compound; symmetry; system; functional; remark; result
Cu2HfSSe2; C2/m; -; DFT-r2SCAN; -; "unit-cell edge length a 18.77 Å; b-axis lattice constant 3.818 Å; unit-cell edge length c 6.791 Å; mass density 6.801 g/cm³; average nearest-neighbor distance 2.397 Å; β angle of the conventional unit cell 96.08 degrees"
Ag3CuSn2; Amm2; -; DFT-PBEsol; -; "mass density 9.507 g/cm³; average nearest-neighbor distance 2.835 Å; unit-cell edge length a 4.553 Å; b-axis lattice constant 3.211 Å; unit-cell edge length c 14.92 Å; Sn-site bond length averaged over the 12 nearest neighbours 2.964 Å"
Cd2As2O7; P-1; on the lattice of Mg2As2O7; DFT-HSE06; -; calculated bandgap energy 3.70 eV
AgInGa5; P4/mmm; (110) in-plane biaxial strain of +2.4%; r2SCAN+SOC; -; cell volume per atom 19.9 Å³ per atom
TlGa2; I4/mmm; -; SevenNet-l3i5 (machine-learned potential); -; cell volume per atom 23.6 Å³ per atom
C5H5Cl3Ti; P21/m; at 2 GPa; HSE06+D3(BJ); doubtful; directionally averaged hole effective mass (harmonic mean) 3.392 m₀
MgGaSiN3; Cc; (001) in-plane biaxial strain of +1%; PBE0; -; calculated bandgap energy 5.54 eV
Ta3V2Al6; Cmmm; -; DFT-PBEsol; -; N(E) within ~0.4 eV of E_F 0.644 states/eV per atom
ordered MgS0.25Se0.5Te0.25; I-42m; -; SCAN+rVV10; -; cell volume per atom 26.6 Å³ per atom
Rb2TaBr6; Fm-3m; -; BEEF-vdW; -; calculated bandgap energy 0.00 eV
La2FeIr4Sn3; P-4m2; -; mBEEF; doubtful: it includes the strain energy of another functional's geometry; formation enthalpy -0.57 eV/atom
Sr5V5O14; P-3m1; -; PBE+U; -; formation enthalpy -2.85 eV/atom
Sc3Co2Al4; P-6; antiferromagnetic order between adjacent (0001) planes; MS0; -; magnetization M 0.07 μ_B/atom
PdNi6; C2/m; -; DFT-r2SCAN; -; cell volume per atom 11.3 Å³ per atom
PtAgIr6; P4/mmm; -; DFT-r2SCAN; -; formation enthalpy 0.30 eV/atom
ordered AuTe0.25Se0.25S1.5; P1; -; DFT-PBEsol; -; formation enthalpy 0.09 eV/atom